compound	space group	theory	result
Ca5Si2N6	Cm	r2SCAN	calculated density 3.08 g/cm3; E_coh 5.07 eV/atom
HeMnF3	I4/mcm	r²SCAN+U	calculated density 3.32 g/cm3; Fermi-level density of states 0.018 per eV per atom